Simulation summary

Crystal	Space group	System	Method	Remark	Result
Sn2SeS	P2_1/m, monoclinic	-	rev-vdW-DF2	-	crystal density 5.56 g/cc; energy relative to the most stable decomposition products 6 meV per atom
PbOF	P2/c, monoclinic	-	optB86b-vdW	-	crystal density 8.31 g/cc; energy relative to the most stable decomposition products 73 meV per atom
Sr3Sn4Se7	C2, monoclinic	-	r2SCAN+rVV10	-	crystal density 5.31 g/cc; energy relative to the most stable decomposition products 41 meV per atom; cohesive energy 4.01 eV/atom
GaSb, doped with 10^18.3 cm⁻³ Be, grown at 400 °C with anion share 0.6 and 10^−1 bar of hydrogen, annealed at 400 °C	-	-	HSE (33% exact exchange) with PBEsol spin-orbit shift	-	acceptor level measured from the valence-band edge 0.0107 eV
NaHf4OsBi2	I4/mcm, tetragonal	-	r2SCAN meta-GGA	-	magnetization M 0.00 μ_B/atom
Mg2Hg	Pnma	(013) surface	RPBE	-	RPBE ΔE_ads(*H) -0.10 eV; ΔE_ads(CO) at the RPBE level -0.18 eV; ΔE(*H) − ΔE(*CO) (GGA-RPBE) 0.08 eV
D022 NbAl3	-	(112) face	PET-MAD (on structures that it relaxed, not DFT)	-	dissociative adsorption barrier of gas-phase H2 (MLIP, on MLIP-relaxed structures) 0.00 eV; activation energy for H2* dissociation (ML potential energies and geometries) 0.23 eV
Mg3Ir	P63cm	-	r2SCAN meta-GGA	-	theoretical E_g 0.00 eV
Cs2HfF6	P-3m1	-	r2SCAN with spin-orbit coupling, ΔSCF scaled to measurement	-	A-band (¹S_0 → ³P_1) absorption energy E_A of trivalent bismuth 4.78 eV
RbAlMo2O8	R-3, rhombohedral	-	DD-r2SCANH with spin-orbit coupling	-	theoretical E_g 7.45 eV
TiN on 2.75 nm HfO2 and 0.4 nm SiO2, cap plane with 2 Al, oxygen plane with 3 vacant, contact plane with 4 vacant	-	-	PBEsol rigid separation	-	W_sep 7.88 J/m^2
HfTe3	P2_1/m, monoclinic	-	rev-vdW-DF2	-	formation enthalpy -0.62 eV/atom
CuKrAt	P4/nmm, tetragonal	-	r2SCAN meta-GGA	-	r2SCAN electronic dielectric constant 3.80
gahnite (ZnAl2O4)	-	-	r2SCAN meta-GGA	-	theoretical smallest direct band-gap energy E_g,dir 4.77 eV
SrCd2Br6	P-31m, trigonal	-	rev-vdW-DF2	-	exfoliation energy normalised by in-plane area 10.7 meV/Å^2
Tl2SrXeS2	P3m1, trigonal	-	rev-vdW-DF2	-	V/N 34.8 Å³/atom
Ba2Pd2H	Amm2, orthorhombic	-	DFT (PBEsol)	-	V/N 22.9 Å³/atom
Li7Mg2Ga7O16	P2/m, monoclinic	-	DFT (PBEsol)	-	V/N 8.9 Å³/atom
AcTlSi	Imma, orthorhombic	(015) face	r2SCAN meta-GGA	-	surface energy 0.55 J/m^2
Fe2TiSi	Fm-3m, cubic	(111) face, nonmagnetic calculation	r2SCAN+rVV10	may be polar	surface energy 3.83 J/m^2
Ga3InAs4 under +1% strain	-	-	VASP (HSE06, coarse mesh)	-	B_rad 0.977 10⁻¹⁰ cm³/s; log10 of the direct electron Auger coefficient C_n -30.39 cm⁶/s; valley offset ΔE from Γ to the lower of X and L 0.572 eV
Ba2SrSb2	Pnma, orthorhombic	-	HSE06 hybrid DFT	-	theoretical smallest direct band-gap energy E_g,dir 1.04 eV
Ti3C2P2	P-3m1	-	r2SCAN meta-GGA	-	formation enthalpy -0.84 eV/atom
LuHfF7	P2_1, monoclinic	-	r2SCAN meta-GGA	-	formation enthalpy -4.21 eV/atom
BaOsO5	Cm, monoclinic	(010) face	r2SCAN+rVV10	-	surface energy 0.15 J/m^2
LaScSb	P4/nmm, tetragonal	-	r2SCAN+rVV10	-	crystal density 5.96 g/cc; cohesive energy 4.78 eV/atom; density of states at the Fermi energy 0.92 per eV per atom
CuAlTe2	P-42m, tetragonal	-	r2SCAN+D4	-	formation enthalpy -0.34 eV/atom
LuIr3	Pm-3m, cubic	(221) face	DFT (PBE)	-	surface energy 1.87 J/m^2
Ca3Ir4Ge4	I-43m	(211) surface	r2SCAN+rVV10	-	surface energy 1.55 J/m^2
Cs3Ho2Cl9	R-3c, rhombohedral	-	r2SCAN+rVV10	-	crystal density 4.02 g/cc; energy relative to the most stable decomposition products -7 meV per atom
δ-YH2	Fm-3m, cubic	nonmagnetic calculation	r2SCAN meta-GGA	-	theoretical E_g 0.00 eV
Ca2AlTaO6	P2_1/c, monoclinic	-	DD-r2SCANH with spin-orbit coupling	-	excess of the smallest direct bandgap over the fundamental bandgap at the DD-r2SCANH level 0.09 eV